Computed values

Crystal; Space group; Theory; E_f [eV atom⁻¹]
ZnRu2B2; P4/mbm; AM05; -0.21